Calculated properties

compound	case	theory	remark	site-averaged aa component of the O Born effective charge tensor [e]	average Born effective charge of O along the b axis [e]	mean Z*cc(O) [e]
RP-structured Sr2TiO4	(001) thin film, +2% in-plane biaxial strain, I4/mmm, ideal Ruddlesden-Popper setting with a ≤ b	PBEsol on r2SCAN+rVV10 geometries	not checked against measurements	-2.88	-2.88	-2.70